Computed values

When gallium(II) oxide (Imm2) is calculated with r2SCAN+D3(BJ)-ATM, the atomic volume is 15.1 Å^3/atom.
When Al3InP2As2 (Pmm2) is calculated with GGA-PBEsol, the atomic volume is 22.8 Å^3/atom.
When Cu3VS3Se (R3m) (uniaxial [11-20] strain of +1.5%) is calculated with WC, the E(ε) − E(0) is 0.723 meV/atom and the stress along the uniaxial loading direction (positive for tension) is 0.793 GPa.
We ran HSE on CsScS2O8 (P-3m1) and found that its theoretical smallest direct gap is 6.266 eV.
When Ta2SiC (R-3m) (on the lattice of Ta2GaC) is calculated with r²SCAN, the mean NN distance is 2.341 Å and the mean Si-site bond distance (CN = 12) is 2.976 Å.
We ran BLYP on ZrNb4 (R-3m) and found that its atomic volume is 19.7 Å^3/atom.
We ran HSE03 on ordered W0.5Mo0.5Pt (P4/mmm) (lattice fixed to that of WMoRh2) and found that its mean density of states in a window of roughly ±0.2 eV centred on E_F is 0.694 states/eV per atom.
We ran r²SCAN on InAl2As2Sb (Pm) and found that its reciprocal of the direction-averaged inverse hole effective mass is 0.200 mₑ.